Calculated properties

Sc6 Se8 Y1 (Fm-3m, No. 225) | r²SCAN | lightness (L*): 36 | a* (CIELAB colour): 12 | CIELAB yellow-blue coordinate b*: -31 | CIE 1976 a,b chroma: 33
Ca3Cu2Ga4 (C2/m) | r²SCAN | lightness (L*): 81 | a* (CIELAB colour): 1 | CIELAB yellow-blue coordinate b*: 0.00 | CIE 1976 a,b chroma: 1
Al2 Sr2 Zn1 (C2/m, No. 12) | r²SCAN | lightness (L*): 77 | a* (CIELAB colour): 1 | CIELAB yellow-blue coordinate b*: -1 | CIE 1976 a,b chroma: 2
Ba3 O1 Sb1 (Pm-3m, No. 221) | r2SCAN+rVV10 | lightness (L*): 53 | a* (CIELAB colour): -9 | CIELAB yellow-blue coordinate b*: -17 | CIE 1976 a,b chroma: 19